With r²SCANh, we obtain for Rb2Li2ZrS4 (space group C2) (remark: doubtful: it includes the strain energy of another functional's geometry) an energy relative to the C222 ordering with 100% unlike pairs of 121.8 meV atom⁻¹. With r²SCAN, we obtain for monoclinic ZrCu2Cs2Te4 (space group P2) (C222 site ordering, fraction of unlike pairs = 50%) an energy relative to the C222 ordering with 100% unlike pairs of 54.14 meV atom⁻¹.